## open-framework silicon (Si24), (010) surface, terminated by Si over Si, from the bulk band edges
HSE06 hybrid DFT results
valence band maximum below the vacuum level: 4.92 eV
lab value: Si (Fd-3m): ionisation energy = 5.17 eV

## Sr₃Fe₂O₅ in Immm, (011) surface, terminated by a half layer of Sr over O, Sr and O, from the bulk band edges
r²SCAN+U results
valence band maximum below the vacuum level: 3.00 eV

## Be2Si2As3P in C2, (110) surface, ending in half a plane of As over Be, from the bulk band edges
HSE06 hybrid DFT results
valence band maximum below the vacuum level: 5.20 eV

## Mg2CdZnS4 in I-42m, (110) surface, ending in S over 2 Mg, from the bulk band edges
r2SCAN meta-GGA results
valence band maximum below the vacuum level: 6.35 eV

## MnOF₂ in P2₁/c, (100) surface, terminated by a half layer of O over a half layer of O and F, from the bulk band edges
HSE06 hybrid DFT results
valence band maximum below the vacuum level: 6.74 eV

## zinc silicate phase IV, (001) surface, terminated by 2 O over Zn, from the bulk band edges
r2SCAN meta-GGA results
valence band maximum below the vacuum level: 7.60 eV

## Ba₂TeSe₅ in Cm, (110) surface, terminated by Se over BaSe₂, from the bulk band edges
r²SCAN+rVV10 results
valence band maximum below the vacuum level: 4.90 eV

## Sr₂AgIrO₆ in P1̄, (001) surface, terminated by Sr₂O₂ over O and AgIrO₂, from the bulk band edges
r2SCAN meta-GGA results
valence band maximum below the vacuum level: 3.50 eV

## BaMgBiF in P4/nmm, (100) surface, terminated by BaMgBiF over BaMgBiF, from the bulk band edges
HSE06 hybrid DFT results
valence band maximum below the vacuum level: 3.70 eV

## Ba₃Sn₂ in P4₃2₁2, (102) surface, terminated by Ba over Ba and 2 Ba, from the bulk band edges
HSE06 hybrid DFT results
valence band maximum below the vacuum level: 2.33 eV

## Hg(NO₃)I (mercury(II) iodide nitrate) in Pnma, (013) surface, terminated by a half layer of I over a half layer of O, a half layer of O, a half layer of N, a half layer of O, a half layer of Hg, a half layer of Hg, a half layer of O, a half layer of N, a half layer of O, a half layer of O, a half layer of I and I, from the bulk band edges
r²SCAN+rVV10 results
valence band maximum below the vacuum level: 7.23 eV

## Y₂MnCrO₆ in P2₁/c, (101̄) surface, terminated by 2 O over O, from the bulk band edges
r²SCAN+U results
valence band maximum below the vacuum level: 5.07 eV